Crystal; System; Functional; Remark; Result
free-standing (112) slab of tetragonal (P42/nmc) HfO₂ with 8 cation layers; indexed on a 3.6 × 3.6 × 5.2 Å cell, with 1 H2O taken up on each face per 36 Å² cell; r2SCAN on r2SCAN+rVV10 geometries; "the same calculation in r2SCAN+rVV10 missed its lab check; it may have no barrier to the lower form; only metastable"; "E_surf (mean of both faces, relative to the crystal and free H2O at 0 K) 0.67 J/m²; E_ads per H₂O on the clean slab (negative if exothermic) -2.636 eV"
a free-standing (112) film of 8 cation layers cut from tetragonal (P42/nmc) Hf0.5Zr0.5O2; indexed on a 3.6 × 3.6 × 5.2 Å cell, Hf and Zr in alternate planes, with 3 H2O taken up on each face per 37 Å² cell; r2SCAN on r2SCAN+rVV10 geometries; "the same calculation in r2SCAN+rVV10 missed its lab check; it may have no barrier to the lower form; only metastable"; E_surf (mean of both faces, relative to the crystal and free H2O at 0 K) -0.33 J/m²
isolated slab with 2 metal-atom layers built from bulk P21/c ZrO₂ in the (1̄11) orientation; bare; HSE06 on r2SCAN+rVV10 geometries; not checked against measurements; "E_surf (mean of both faces) 1.02 J/m²; ΔE_tot w.r.t. the bulk P21/c phase 703.4 meV per cation; absolute difference in E_vac between the top and bottom surfaces 0.00 eV"
substrate-free film of 6 cation layers cut parallel to (0001) from a wurtzite-type AlN crystal (P63mc); 2×2 cell, with 3 × (NH2⁻ added on the positive face and H⁺ added on the negative face) per 33 Å² cell; r2SCAN on r2SCAN+rVV10 geometries; not checked against measurements; "E_surf (mean of both faces, relative to the crystal and free NH3 at 0 K) 0.58 J/m²; energy with respect to bulk wurtzite (P63mc) and gas-phase NH₃ at 0 K 100.1 meV per cation; NH₃ uptake energy of the bare film, normalised to the number of charge pairs placed on its faces (negative if favourable) -4.512 eV"